Simulation summary

Task: estimate the r2SCAN+rVV10 result for AgAl<sub>2</sub>AsSe<sub>2</sub> [No. 119].
Answer: ΔH<sub>f</sub> -0.7 eV/atom

Task: estimate the r2SCAN+rVV10 result for Ag<sub>4</sub>Hg<sub>3</sub>Se<sub>9</sub>Sn<sub>2</sub> [No. 8].
Answer: ΔH<sub>f</sub> -0.2 eV/atom

Task: estimate the r2SCAN+rVV10 result for As<sub>2</sub>In<sub>3</sub>NaSe<sub>2</sub> [No. 115].
Answer: ΔH<sub>f</sub> -0.7 eV/atom

Q: What does DFT (r2SCAN) give for YF3 [P-3c1]?
A: The ΔH<sub>f</sub> is -4.5 eV/atom.
In experiments on YF3 (Pnma), the formation enthalpy is -1718.4 kJ/mol (298 K).

Q: What does hybrid DFT (HSE06) give for monoclinic Cu2GeS3 [Cc]?
A: The ΔH<sub>f</sub> is -0.4 eV/atom.
When it is measured, the formation enthalpy is -226 kJ/mol (298 K, EMF).

Task: estimate the DFT (r2SCAN) result for Ac3Rh2 [R-3c].
Answer: ΔH<sub>f</sub> -0.7 eV/atom

Q: What does r2SCANh give for Ge<sub>15</sub>O<sub>48</sub>Sr<sub>16</sub>V [No. 225]?
A: The ΔH<sub>f</sub> is -2.5 eV/atom.

Q: What does r2SCAN+rVV10 give for O<sub>48</sub>Ru<sub>11</sub>Tc [No. 1]?
A: The ΔH<sub>f</sub> is -0.7 eV/atom.

Task: estimate the DFT (r2SCAN) result for F<sub>5</sub>Nb<sub>2</sub>O [No. 139].
Answer: ΔH<sub>f</sub> -3.0 eV/atom

Q: What does r2SCAN+rVV10 give for CrLaOS<sub>2</sub> [No. 62]?
A: The ΔH<sub>f</sub> is -2.3 eV/atom.

Q: What does DFT (r2SCAN) give for AsBiCa<sub>2</sub>O<sub>6</sub> [No. 36]?
A: The ΔH<sub>f</sub> is -2.3 eV/atom.

Task: estimate the DFT (r2SCAN) result for CuN<sub>12</sub>Nb<sub>10</sub> [No. 162].
Answer: ΔH<sub>f</sub> -1.1 eV/atom